Computed values

Calculations on Ni2Pt2GeSi3 (space group Pm) (at 10 GPa) with PBEsol yield a mean atomic volume of 13.1 Å3/atom.
With PBEsol, we obtain for AuCu3Sn4 (space group P2/m) a mean atomic volume of 19.4 Å3/atom.